Within r2SCAN, MgGeS₂ (space group No. 123) is found to have a volume of 18.6 Å³/atom.
Zr10CrW (space group P-1) (-0.8% biaxial strain in the (001) plane) was studied in r2SCAN, where its volume equals 21.4 Å³/atom.
Within MS0, Sn₂ZnS₂Se (space group No. 36) (remark: doubtful: it includes the strain energy of another functional's geometry) is found to have an energy of formation of -0.40 eV/atom.
Ti₂V₃Cu (space group No. 166) was studied in HSE06, where its calculated band gap equals 0.00 eV.
ZrVCu2Pb4 (space group P4mm) was studied in PBEsol+DMFT, where its largest lasting moment of a d shell in the paramagnet equals 3.085 μB and its largest instantaneous moment of a d shell equals 3.348 μB.
TiNiAl₆ (space group No. 5) (-2.4% [100] uniaxial strain) was studied in HSE06, where its density of states within about 0.4 eV of the Fermi level equals 0.283 states/eV per atom, its energy relative to the unstrained cell equals 4.375 meV/atom and its uniaxial stress, positive in tension equals -4.075 GPa.
Pb4HgSeTe4 (space group I4/mmm) was studied in WC, where its energy of formation equals -0.34 eV/atom.
Sr₄AuZn₃ (space group No. 25) (biaxially strained by -2% in the (001) plane) was studied in AM05, where its density of states within about 0.2 eV of the Fermi level equals 0.754 states/eV per atom.
Within PET-OMat-S (machine-learned potential), HfZr₂In (space group No. 123) is found to have a bulk modulus of 93 GPa.
EuMg₅ (space group No. 191) was studied in r2SCAN, where its density of states within about 0.2 eV of the Fermi level equals 1.041 states/eV per atom, its spin polarisation near the Fermi level equals 45.74 % and its largest spin moment on one atom equals 6.582 μB.
Within CHGNet 0.3.0 (machine-learned potential), AuCu (space group No. 221) (biaxially strained by -2.4% in the (001) plane) is found to have an energy relative to the unstrained cell of -0.805 meV/atom and a mean in-plane stress, positive in tension of 0.524 GPa.
NbGeO₄ (space group No. 65) was studied in RPA@r2SCAN, where its energy of formation equals -2.24 eV/atom.
Within HSE06, Cd₃SiO (space group No. 74) (in the Ca₃SiO lattice) is found to have a calculated band gap of 0.00 eV.
Within MACE-MPA-0 (machine-learned potential), Re₃PtS₄Te₄ (space group No. 160) is found to have an elastic constant C44 of 13.25 GPa, a Poisson's ratio (Hill average) of 0.308, a longitudinal speed of sound in a polycrystal of 2.902 km/s, a transverse speed of sound in a polycrystal of 1.527 km/s and an elastic Debye temperature of 178.3 K.
Within HISS, YScTi2V2Ir4 (space group C222) (-1.5% biaxial strain in the (001) plane) is found to have a volume of 17.6 Å³/atom.
SrMg₂Sb₂O₈ (space group No. 148) was studied in r2SCAN, where its volume equals 13.3 Å³/atom.
PtS₂Cl₆ (space group No. 2) (P = 4 GPa) was studied in HSE06+D3(BJ) (remark: doubtful), where its hole mass (harmonic mean over directions) equals 2.058 m_e.
Pd₄Si (space group No. 129) was studied in MACE-MPA-0 (machine-learned potential), where its bulk modulus equals 154 GPa. Measurements on Pd4Si (amorphous) find a bulk modulus of 182 GPa (293 K).
Ba₃SrFe₂Se₉ (space group No. 156) (P = 1.5 GPa) was studied in HSE12s (remark: not the ground state), where its calculated band gap equals 0.00 eV.
Within LDA, AgCdAlTe₃ (space group No. 8) ((001)-plane biaxial strain: +1.6%, cell clamped out of plane) is found to have a calculated smallest direct gap of 0.283 eV.
Within SG4, Ir₇In (space group No. 225) is found to have a longitudinal speed of sound in a polycrystal of 5.340 km/s, a transverse speed of sound in a polycrystal of 3.010 km/s and an elastic Debye temperature of 408.3 K.
LiH₄PCO₃ (space group No. 14) (-1.2% [010] uniaxial strain) was studied in HSE06+D3(BJ), where its calculated smallest direct gap equals 7.895 eV, its hole mass (harmonic mean over directions) equals 4.045 m_e, its energy relative to the unstrained cell equals 0.194 meV/atom and its uniaxial stress, positive in tension equals -0.530 GPa.
Within DD-RSH-CAM, AlGa₄NP₄ (space group No. 1) is found to have a calculated band gap of 2.33 eV.
Bi₃SbSTe₅ (space group No. 160) was studied in r2SCAN+D3(BJ), where its lattice constant a equals 4.302 Å, its lattice constant c equals 61.25 Å, its density equals 7.198 g/cm³ and its mean distance to the nearest neighbour equals 3.013 Å.
Within HSE06, CrRuP (space group No. 62) ((001)-plane biaxial strain: +2.4%, cell clamped out of plane) is found to have a calculated band gap of 0.22 eV.
Within r2SCAN, Ta₄AuC₂As (space group No. 187) is found to have a lattice constant a of 3.260 Å, a lattice constant c of 12.63 Å, a density of 14.56 g/cm³ and a mean distance to the nearest neighbour of 2.337 Å.
Within PET-OMat-S (machine-learned potential), Ta₄CoNi (space group No. 22) is found to have an energy relative to the Cmme order of -1.719 meV/atom.
Within r2SCAN, V₄MnRu (space group No. 123) (+3% [100]/[001] shear strain) is found to have a mean distance to the nearest neighbour of 2.508 Å, a shortest distance from Ru to its first shell of neighbours of 2.555 Å and a longest distance from Ru to its first shell of neighbours of 2.595 Å.
Within rev-vdW-DF2, C₅P₄ (space group No. 161) is found to have a bulk modulus of 7 GPa.
C8H7BrO2 (space group P-1) (at 4 GPa) was studied in r2SCAN+D4, where its mean electron mass equals 5.48 m_e.
Within HSE03, Y2TeS (space group P63/mmc) is found to have a density of states within about 0.2 eV of the Fermi level of 0.224 states/eV per atom, a shear modulus (Hill average) of 46.59 GPa, a Young's modulus (Hill average) of 117.2 GPa, an elastic constant C11 of 122.6 GPa, an elastic constant C12 of 48.91 GPa and an elastic constant C13 of 61.61 GPa.
Within LDA, Ca₅Sc₃ (space group No. 65) is found to have a density of states within about 0.2 eV of the Fermi level of 1.960 states/eV per atom.